Simulation summary

Within HSE06 hybrid DFT, a Ga dangling bond (backed by two As and one O) with Si in place of the Ga near the interface of Al2O3 on cation-terminated In0.5Ga0.5As(001) (depth 0.3 Å in In0.5Ga0.5As from interface 2, between its lower cation-terminated (001) face and Al2O3) (remark: one site in one model; a hybrid's energy for a metal is a doubtful reference; not checked against measurements) is found to have a passivation reaction energy (negative if exothermic) exchanging atoms with Si and α-Ga (Fermi level at mid-gap of In0.5Ga0.5As) of 0.14 eV.